First-principles data

Crystal	Space group	Theory	Result
intermetallic Pd3Pt4In	I4/mmm	DFT-r2SCAN	In-site Vzz -2.42 ×10²¹ V/m²; quadrupole asymmetry parameter for indium 0.00; unsigned quadrupole coupling constant (QCC) of In 45.1 MHz; highest nuclear quadrupole resonance frequency of indium 7.52 MHz
TiTeS	P21/m	r²SCAN+rVV10	sulfur 3p occupation number per atom 4.6; occupied S 3p band center relative to the Fermi level -3.77 eV
zinc cobalt iridium oxide ZnCoIrO6	P-31c	r²SCAN+U	bulk modulus divided by modulus of rigidity 2.31; longitudinal wave speed cL 5.74 km s⁻¹; speed of sound (transverse waves) 3.01 km s⁻¹; Debye sound velocity vD 3.37 km s⁻¹; TD 463 K; minimal lattice thermal conductivity (k_min) 1.4 W/(m K)
K2AcUSe4	P2/m	r²SCAN+rVV10	VB effective density of states at 300 K 4.1e+19 cm⁻³; energy offset ΔE to the next same-spin valence band 0.09 eV; E_VBM − E_VBM(opposite spin) 2.37 eV
K3SbS4	Cmc21	r²SCAN+rVV10	average QTAIM atomic volume of K 21.5 Å^3; average QTAIM atomic volume of Sb 18.7 Å^3; average QTAIM atomic volume of S 36.0 Å^3
cobalt palladium telluride CoPd2Te6	P-31m	r²SCAN+rVV10	nearest-neighbour bond length d(Co–Te) 2.55 Å; nearest-neighbour bond length d(Pd–Te) 2.70 Å
SnSiO3	R-3	r²SCAN+rVV10	effective mass of holes in the a–b plane 0.49 m0; m*h,∥c 0.38 m0
NaAc2InS5	Cmc21	DFT-r2SCAN	sulfur 3p occupation number per atom 4.7; occupied S 3p band center relative to the valence band maximum -1.79 eV
Nb6InAl	Pm-3	DFT-r2SCAN	elastic tensor component C11 268 GPa; elastic tensor component C12 110 GPa; elastic tensor component C44 21.5 GPa
cesium lithium mercury bromide CsLiHg2Br6	R-3	r²SCAN+rVV10 shifted to the HSE06 gap	ordinary index no at 589 nm (E ⊥ c) 1.97; refractive index for 589 nm light polarised parallel to the c-axis 1.92
scandium iridium silicide Sc2IrSi	Amm2	DFT-r2SCAN	volume-normalised absorption cross-section of a small spherical particle in water over 400–700 nm 18 μm²/μm³; volume-normalised absorption cross-section of a small spherical particle in water over 700–1350 nm 4.1 μm²/μm³
magnesium manganese bromide MgMn2Br6	C2/m	DFT-HSE06	calculated smallest direct gap 4.33 eV
PdRhLaSbAs	P4/nmm	DFT-r2SCAN	total DOS at the Fermi energy calculated with SOC 0.39 per eV per atom
titanium manganese silicide TiMnSi	P-62m	DFT-r2SCAN	CIE 1976 lightness 76; CIELAB red-green coordinate a* 7; b* 2; chroma C* 8
intermetallic Sr2PdAg3	Pmm2	DFT-r2SCAN	spectral reflectance R(λ) at 450 nm 47 %; spectral reflectance R(λ) at 550 nm 57 %; spectral reflectance R(λ) at 633 nm 58 %; spectral reflectance R(λ) at 650 nm 57 %
intermetallic Ca3Zn2Bi4	C2/m	r²SCAN+rVV10	calculated Eg^SOC 0.00 eV
Ce4PuS10	I4/m	DFT-r2SCAN	net spin moment 0.00 Bohr magnetons per atom
C10H8N4O6V	P21	r²SCAN+rVV10 shifted to the HSE06 gap	long-wavelength refractive index 1.78; high-frequency relative permittivity 3.16; n(589 nm) 1.83; static electronic birefringence 0.171; birefringence at 589 nm 0.189; Abbe number (νd) 16
NiSbTe	Pmn21	DFT-r2SCAN	Ni 3d contribution to N(EF) in states per eV per Ni atom 0.73; Sb 5s contribution to N(EF) in states per eV per Sb atom 0.10; Sb 5p contribution to N(EF) in states per eV per Sb atom 0.37; Te 5s contribution to N(EF) in states per eV per Te atom 0.051; Te 5p contribution to N(EF) in states per eV per Te atom 0.43
Na2Mg3H8	C2/m	DFT-r2SCAN	hydrogen 1s occupation number per atom 1.7; occupied H 1s band center relative to the valence band maximum -1.57 eV
CoRb4Si2O7	P-1	r²SCAN+U	n-type DOS effective mass 13 m0; effective DOS Nc (T = 300 K) 1.2e+21 cm⁻³; energy difference from the first conduction band to the next with the same spin 0.03 eV; separation between the spin-up and spin-down conduction band minima 0.13 eV; effective mass (holes) 7.2 m0; valence-band density-of-states effective mass 6.9 m0
intermetallic Zr6Ru5Pd	Immm	DFT-r2SCAN	⟨q_Bader⟩(Zr) 1.54 e; ⟨q_Bader⟩(Ru) -1.58 e; ⟨q_Bader⟩(Pd) -1.35 e
intermetallic ScMnZn11	C2/m	DFT-r2SCAN	average volume per atom 14.8 Å3/atom
double perovskite Ti2FeCaO6	-	r²SCAN+U	in-plane (ab) electron effective mass 0.87 m0; effective mass of electrons along the crystallographic c axis 1.4 m0